First-principles data

Compound  System  Method  Remark  lg(k/s⁻¹) for the reaction starting from the adsorbed state, 400 °C
amorphous SiO2 surface bearing 4.1 OH groups per nm²  reaction [C2H3O2]* + WCl5 → Cl* + [C2H3O2]WCl4 at a full inhibitor layer of acetic acid (bound by AcOH + OH* → C2H3O2* + H2O; 3.4 per nm²), less one molecule per cell,, 10 Pa gas pressure, 1.45 nm² cell  transition-state theory on rev-vdW-DF2//r2SCAN+rVV10  not checked against measurements; an unconfirmed saddle; one patch of a glass that a learned potential made; the slab has a lower form; with estimated vibrations  0.1